First-principles data

[r2SCAN] YRh2GaGe [#107]: absorption cross section per particle volume (C_abs/V) for a small sphere immersed in water, 400 to 700 nm = 21 μm²/μm³, absorption cross section per particle volume (C_abs/V) for a small sphere immersed in water, 700 to 1350 nm = 5.8 μm²/μm³